{"formula": "Sc4RuZnGa2", "sg": "R-3m", "case": "(10-10) surface, 5.3 Å film", "xc": "r2SCAN+SOC", "density of states within about 0.2 eV of the Fermi level [states/eV per atom]": 0.647}
{"formula": "Fe5CoNi4", "sg": "P4/m", "xc": "HSE06", "density of states within about 0.2 eV of the Fermi level [states/eV per atom]": 0.265, "spin polarisation near the Fermi level [%]": -20.08, "largest spin moment on one atom [μB]": 3.319}
{"formula": "ScPdIn2", "sg": "C2/m", "case": "(110) surface, 11.2 Å film", "xc": "vdW-DF2", "density of states within about 0.2 eV of the Fermi level [states/eV per atom]": 0.765}
{"formula": "Mn4FePtNi4", "case": "(110) film, about 9 Å thick (on the ordered crystal's own axes), with Co for the outermost Mn", "xc": "HISS", "density of states within about 0.2 eV of the Fermi level [states/eV per atom]": 0.136, "spin polarisation near the Fermi level [%]": 22.42, "largest spin moment on one atom [μB]": 4.220}
{"formula": "SnAu₂(1 0 1) surface", "sg": "I4/mmm", "case": "13.6 Å film", "xc": "r2SCAN+SOC", "density of states within about 0.2 eV of the Fermi level [states/eV per atom]": 0.329}
{"formula": "oP10-chromium tetraboride(0 0 1) surface", "case": "8.5 Å film", "xc": "LDA", "density of states within about 0.2 eV of the Fermi level [states/eV per atom]": 0.306, "spin polarisation near the Fermi level [%]": -3.23, "largest spin moment on one atom [μB]": 1.023}
{"formula": "InCu₄", "sg": "Imma", "xc": "r2SCAN+SOC", "density of states within about 0.2 eV of the Fermi level [states/eV per atom]": 0.292}
{"formula": "CuMgSb(101̄0) surface", "sg": "P6₃mc", "case": "3.7 Å film", "xc": "r2SCAN+SOC", "density of states within about 0.2 eV of the Fermi level [states/eV per atom]": 0.236}
{"formula": "Al₂Cu₂Ag", "sg": "P4/mbm", "xc": "r2SCAN", "density of states within about 0.2 eV of the Fermi level [states/eV per atom]": 0.240}
{"formula": "Ga₂PdY₂", "sg": "C2/m", "xc": "r2SCAN", "density of states within about 0.2 eV of the Fermi level [states/eV per atom]": 0.599}
{"formula": "Zn₇Ir₃", "sg": "C2/m", "xc": "BEEF-vdW", "density of states within about 0.2 eV of the Fermi level [states/eV per atom]": 0.285}
{"formula": "Ga₃RhSr", "sg": "I4mm", "xc": "mBEEF", "density of states within about 0.2 eV of the Fermi level [states/eV per atom]": 0.510}
{"formula": "In₄Sr₃Ge₂(0 1 0) surface", "sg": "C2/m", "case": "4.6 Å film", "xc": "WC", "density of states within about 0.2 eV of the Fermi level [states/eV per atom]": 0.793}
{"formula": "ZnMgSrGe₂(1 0 0) surface", "sg": "I4̄m2", "case": "10.9 Å film", "xc": "SG4", "density of states within about 0.2 eV of the Fermi level [states/eV per atom]": 0.418}
{"formula": "Al₃TiN₄(1 0 0) surface", "sg": "I4/mmm", "case": "10.3 Å film", "xc": "PBEsol", "density of states within about 0.2 eV of the Fermi level [states/eV per atom]": 0.325}
{"formula": "Mo₂W₂Nb₃(101̄1) surface", "sg": "R3̄m", "case": "7.7 Å film", "xc": "r2SCAN+SOC", "density of states within about 0.2 eV of the Fermi level [states/eV per atom]": 0.828}
{"formula": "TiZr₂Mg", "sg": "P4/mmm", "xc": "HSE06", "density of states within about 0.2 eV of the Fermi level [states/eV per atom]": 0.597}
{"formula": "Sn₇Y₃(1 0 0) surface", "sg": "Cmmm", "case": "8.7 Å film", "xc": "PBEsol", "density of states within about 0.2 eV of the Fermi level [states/eV per atom]": 0.403}
{"formula": "Ga₂Mg(0001) surface", "sg": "P6₃/mmc", "case": "6.8 Å film", "xc": "optB88-vdW", "remark": "doubtful: the cells may differ in a second way, such as a distortion that only some of them made, so their differences needn't come from the stated change", "density of states within about 0.2 eV of the Fermi level [states/eV per atom]": 0.370}
{"formula": "La₂SbTe₃(1 0 0) surface", "sg": "P4/nmm", "case": "6.6 Å film", "xc": "HSE06", "density of states within about 0.2 eV of the Fermi level [states/eV per atom]": 0.418}
{"formula": "InZnLaCa", "sg": "F4̄3m", "xc": "r2SCAN+SOC", "density of states within about 0.2 eV of the Fermi level [states/eV per atom]": 0.448, "mean Fermi velocity [10⁵ m/s]": 4.793}
{"formula": "Mg5Rh6Bi", "case": "(010) film, about 13 Å thick ({110} on the underlying cubic axes), with Cd for the outermost Mg", "xc": "HSE06", "remark": "doubtful", "density of states within about 0.2 eV of the Fermi level [states/eV per atom]": 0.317}
{"formula": "Ru₂MoNb₃(1 1 0) surface", "sg": "P4/mmm", "case": "9.0 Å film", "xc": "WC", "remark": "doubtful", "density of states within about 0.2 eV of the Fermi level [states/eV per atom]": 0.865}
{"formula": "Pt₂Mo", "case": "slab cut parallel to the (001) plane, about 12 Å thick", "xc": "WC", "density of states within about 0.2 eV of the Fermi level [states/eV per atom]": 0.845}
{"formula": "elemental ruthenium", "sg": "R3̄m", "xc": "optB86b-vdW", "density of states within about 0.2 eV of the Fermi level [states/eV per atom]": 0.890, "mean Fermi velocity [10⁵ m/s]": 5.360}
{"formula": "Y3Si", "case": "(010) film, about 14 Å thick, with La for the outermost Y", "xc": "BEEF-vdW", "density of states within about 0.2 eV of the Fermi level [states/eV per atom]": 1.292}
{"formula": "GeSiC(1 0 0) surface", "sg": "I4̄m2", "case": "10.0 Å film", "xc": "HSE06", "density of states within about 0.2 eV of the Fermi level [states/eV per atom]": 0.145}
{"formula": "Au₄HfSc(0 1 0) surface", "sg": "C2/m", "case": "3.5 Å film", "xc": "r2SCAN", "density of states within about 0.2 eV of the Fermi level [states/eV per atom]": 0.747}
{"formula": "Ni3Fe", "sg": "P63/mmc", "case": "(0001) surface, 4.0 Å film", "xc": "r2SCAN", "density of states within about 0.2 eV of the Fermi level [states/eV per atom]": 0.851, "spin polarisation near the Fermi level [%]": -62.05, "largest spin moment on one atom [μB]": 3.251}
{"formula": "Zr2AlN", "sg": "R-3m", "case": "(11-20) surface, 9.6 Å film", "xc": "r2SCAN+rVV10", "density of states within about 0.2 eV of the Fermi level [states/eV per atom]": 0.434}
{"formula": "Mo₂WNb(1 1 0) surface", "sg": "F4̄3m", "case": "9.0 Å film", "xc": "PBEsol", "remark": "doubtful", "density of states within about 0.2 eV of the Fermi level [states/eV per atom]": 0.730}
{"formula": "AgAuSc", "case": "slab cut parallel to the (100) plane, about 9 Å thick, with Pd for the outermost Ag", "xc": "HSE06", "density of states within about 0.2 eV of the Fermi level [states/eV per atom]": 0.572}